Within harmonic transition-state theory on optB88-vdW//rev-vdW-DF2, the reaction Al(CH3)3* → Al(CH3)2* + CH3* on Al-terminated θ-CuAl2(001) precovered with 2.2 Me-amd per nm² (1.83 nm² cell, Me-amd: N,N'-dimethylacetamidinate) (remark: the same calculation in rev-vdW-DF2 missed its lab check on clean surfaces' barriers; the layer has a lower arrangement that the search missed) is found to have a log10 of the forward rate constant in s⁻¹ (200 °C) of 6.4, a log10 of the forward rate constant in s⁻¹ (300 °C) of 7.2, a log10 of the forward rate constant in s⁻¹ (400 °C) of 7.8, a log10 of the backward rate constant in s⁻¹ (300 °C, per site at unit coverages) of 4.7 and a log10 of the reaction probability per collision from the gas (300 °C, if the layer doesn't block it) of -0.1.
Within PBEsol on r2SCAN+rVV10 geometries, lanthanum- and tungsten-doped TiO2 anatase (2 La and 1 W in place of titanium in 8 formula units) (lowest-energy configuration found, zero stress, space group P1, axes of the ideal anatase cell with a ≤ b) (remark: this method missed its lab check; the anatase cell is probably only metastable; the anatase cell is partly reconstructed) is found to have an optical permittivity along b of 4.94.
Within r2SCAN on HSE06 geometries, the W-Si pair (W_{Hf}–Si_{Hf}) in baddeleyite-type HfO2 (charge -2, spin 1, about C1 symmetry, nucleus: O with 1 Si at 1.67 Å and 2 Hf at 2.11 to 2.19 Å, 4.43 Å from the atom with the most spin) (remark: may be spin-contaminated; in a test radical the isotropic part was over 25% off the all-electron value) is found to have an isotropic ¹⁷O hyperfine coupling a of 31.9 MHz and an axial ¹⁷O hyperfine coupling b (A∥ = a + 2b) of 4.32 MHz.
Within HSE, Au at a substitutional site (Au_{Ge}) in diamond-cubic Ge (at the measured lattice, charge 0, spin 1/2, about Cs symmetry, nucleus: Ge with 4 Ge at 2.43 to 2.46 Å, 4.73 Å from the atom with the most spin, mean of 2 alike) (remark: sensitive to the k-mesh; rough, as it's sensitive to the k-mesh; the isotropic part lacks core polarization) is found to have an isotropic ⁷³Ge hyperfine coupling a of -5.96 MHz and an axial ⁷³Ge hyperfine coupling b (A∥ = a + 2b) of -1.13 MHz.
Within r²SCAN, a freestanding 1.12-nm-thick (110)-oriented thin film of Hf1 N1 [Fm-3m, No. 225] (number of atomic layers N = 7) (remark: this method missed its lab check on elements' work functions; magnetic here, unlike the bulk, perhaps spuriously) is found to have a work function of 3.87 eV.
Within HSE06 + one-dimensional multiphonon theory, a Bi atom occupying an In lattice site (Bi_{In}) in zinc blende InP [F-43m, No. 216] (spin-polarized, total moment 1 μB at charge state +1 and 0 μB at charge state 0) (remark: other routes probably dominate; such values missed their lab check badly, and real capture can be far faster) is found to have a direct multiphonon capture cross-section at 300 K (electron capture at charge +1) of 6e-17 cm², a direct multiphonon capture cross-section at 150 K (electron capture at charge +1) of 5.3e-18 cm², a direct multiphonon capture cross-section at 450 K (electron capture at charge +1) of 3e-16 cm², a direct multiphonon capture coefficient at 300 K (electron capture at charge +1) of 2.5e-09 cm³/s and an activation energy of the capture cross-section near 300 K (electron capture at charge +1) of 0.11 eV.
Within r2SCAN-D4/SMD//B3LYP-D4 with no outer waters, the aqueous conversion of [Ca(C6H5O2)(H2O)5]⁺ (pentagonal bipyramidal, singlet, ligand bound by 1 phenolic O and 1 phenolic OH, protonated at coordinated phenolic O) to [Ca(C6H5O2)(H2O)6]⁺ (dodecahedral, singlet, ligand bound by 1 phenolic O and 1 phenolic OH, protonated at coordinated phenolic O) (balanced by liquid water; ligand, in any protonation state: catecholate) (remark: not checked against measurements) is found to have a standard Gibbs energy change at 25 °C of 2.1 kJ/mol.
Within HSE06 on r2SCAN geometries, an O atom (bonded to 1 Ga and 3 Zn; 2.83 Å from the defect) at an O vacancy (charge +2; the missing O was bonded to 4 Zn; nearest metals Zn at 2.0 Å, Zn at 2.2 Å, Zn at 2.6 Å, Zn at 2.9 Å and Zn at 3.3 Å) in amorphous gallium zinc oxide with an atomic Ga:Zn ratio of 1:5 (remark: such values missed their lab check; a learned potential made the glass) is found to have a quadrupole coupling C_Q of ¹⁷O of -2.28 MHz.
Within HSE, O on N's site next to interstitial H in BN [F-43m] (charge +1, spin 1/2, about C3v symmetry, nucleus: B with 1 H at 1.22 Å and 3 N at 1.51 Å, 1.22 Å from the atom with the most spin) (remark: this charge is never the stable one; in a test radical the isotropic part was over 25% off the all-electron value) is found to have an isotropic ¹¹B hyperfine coupling a of 65.2 MHz and an axial ¹¹B hyperfine coupling b (A∥ = a + 2b) of 41.1 MHz.
Within RPBE on r2SCAN geometries, vacancy-assisted Os migration in Al1 Mo3 [Pm-3n, No. 223] (Mo-site substitutional–vacancy pair, vacancy also on the Mo site) (remark: not checked against measurements; an upper bound; activation energies built on it missed their lab check) is found to have a migration barrier (along [100]) of 3.23 eV, a upper bound on the migration barrier (in all three dimensions) of 3.27 eV and a top of the highest hop in which the guest moves (above the lowest guest-vacancy pair) of 2.29 eV.
Within r²SCAN, an interstitial S atom (S_{i}) in Ru [P6_3/mmc, No. 194] (at 1 bar S2, assuming no compound formation) (remark: not checked against measurements; the small cell strains the interstitial, raising its energy) is found to have a log10 of the solubility in S atoms per host atom (100 °C) of -51.5, a log10 of the solubility in S atoms per host atom (400 °C) of -31.0 and a log10 of the solubility in S atoms per host atom (800 °C) of -21.4.
The reaction N-H* + SiMe2(OMe)2 → N-SiMe2(OMe)* + MeOH (first ligand exchange) on β-Si3N4(0001) surface with 6.0 NH2/nm² and 6.0 NH/nm² (simulation box cross-sectional area: 1.50 nm2) was studied in RPBE//r2SCAN+rVV10 (remark: not checked against measurements), where its adsorption energy before reaction (negative if bound) equals 0.20 eV, its reaction energy (from the separated reactants to the separated products) equals 0.70 eV, its reaction energy (from the separated reactants to the adsorbed products, before desorption) equals 0.81 eV and its desorption energy of the gaseous product equals -0.11 eV.